Calculated properties

| formula | space group | functional | result |
|---|---|---|---|
| OsReZr2 | Fm-3m, no. 225 | r2SCAN | net moment 0.0 μB/atom |
| Al3GaAs3P (1.4 µm, 1e15 cm⁻³ doping) | - | VASP (PBE) | breakdown voltage 58.2 V; electrons' ionisation threshold 2.72 eV |
| RaCu2S2 | C2/m | r2SCAN | energy of formation -1.0 eV/atom |
| ScGa5(BO3)6 | C2 | r2SCAN | shear modulus 109 GPa; Young's modulus 278 GPa |